formula, space group, system, method, remark, result
low-density a-InGaZnO₄ (ρ = 5.24 g/cm³), -, O vacancy holding one H (charge 0; with one electron trapped on metals), HSE06 on r2SCAN geometries, not checked against measurements; a learned potential made the glass; such forms are almost never the stable ones; some sites may ionize in a larger cell; some sites aren't minima in HSE06, "SD of the complete ESR hyperfine pattern from In, Ga and H (14-site average) 348.1 mT; minimum standard deviation of the full EPR spectrum due to In, Ga and H hyperfine coupling among 14 sites 50.1 mT; second-moment width √M_2 of the whole EPR spectrum from In, Ga and H hyperfine couplings (highest of 14 sites) 741.8 mT; 1σ spread of ΔB_rms for the full ESR pattern from In, Ga and H hyperfine splittings (14 sites) 255.1 mT"
Ta₄N₅, I4/m, "Ag at the N position, lowest-energy inequivalent site", PBEsol on r2SCAN geometries, not checked against measurements, solution energy of Ag relative to bulk Ag and N₂ 4.90 eV
"free-standing Hf₀.₅Zr₀.₅O₂ slab (parent phase: polar orthorhombic Pca21, orientation: (011), cation layers: 8)", -, "P_s along c, interleaved Hf and Zr atomic layers, H⁺(ads) on the negative surface and OH⁻(ads) on the positive, 1 each per 37 Å² cell", r2SCAN+rVV10, not checked against measurements, average M–O_2c bond length on the negative polar face 2.06 Å; mean atoms-in-molecules (AIM) charge per O atom bonded to 2 cations at the negative (P−) polar face -1.31 e; average M–O_3c bond length on the negative polar face 2.12 Å; mean atoms-in-molecules (AIM) charge per O atom bonded to 3 cations at the negative (P−) polar face -1.31 e; average cation–OH bond length for 2-fold coordinated OH on the negative polar surface 2.21 Å; average QTAIM charge of OH with 2 cation neighbors at the surface with negative polarization charge -0.72 e
SiH₃Cl adsorbed on the Si-terminated CoSi₂(111) surface, -, -, optB88-vdW//rev-vdW-DF2, the same calculation in rev-vdW-DF2 missed its lab check, "adsorbate binding energy (negative = attractive) -0.36 eV; E_form (ref. SiH₄(g), HCl(g), H₂(g)) -1.15 eV"